First-principles data

Q: What does HSE06 on r2SCAN geometries give for an H atom (neighbours In at 1.76 Å (which has 4 O); nearest O at 2.83 and 2.96 Å) at an O vacancy holding one H (charge -1; as H on metal; the missing O was bonded to 3 In; nearest metals In at 2.1 Å, In at 2.4 Å, In at 2.5 Å, In at 3.2 Å and In at 3.6 Å) in amorphous form of In2O3 (remark: such values missed their lab check, which had only other elements; a learned potential made the glass; it may ionize in a larger cell; metals trap two of the electrons, and in HSE06 such forms are almost never as stable as charge +1; includes a lasting rearrangement of the glass)?
A: The ²H quadrupolar coupling constant (C_Q) is 0.058 MHz and the asymmetry parameter η of the electric field gradient tensor is 0.06.